Calculated properties

compound  symmetry  case  theory  volume [A^3/atom]
GeMoO₂  C2/m, #12  (010)-plane biaxial strain: -1%  PBEsol  11.5